Computed values

Compound	System	Theory	Remark	Result
non-crystalline silicon-oxygen (33.3 at.% Si and 66.7 at.% O)	Ge dopant on a Si site (Ge_Si), average over sites	r2SCAN meta-GGA	the same calculation in HSE06 failed its lab check; a learned potential made the glass; only 1 of 6 sites gave a value	transition level ε(1+/0) measured from the VBM -0.33 eV
non-crystalline Si₃N₄	Ti dopant on a Si site (Ti_Si), average over sites	HSE06 hybrid DFT	this method failed its lab check in oxides; a learned potential made the glass; the carrier often lies away from the defect	transition level ε(1+/0) measured from the VBM 0.15 eV; transition level ε(1+/0) measured down from the CBM 4.06 eV; transition level ε(1−/2−) measured from the VBM 3.18 eV; transition level ε(1−/2−) measured down from the CBM 1.03 eV; transition level ε(0/2−) measured from the VBM 3.03 eV; transition level ε(0/2−) measured down from the CBM 1.18 eV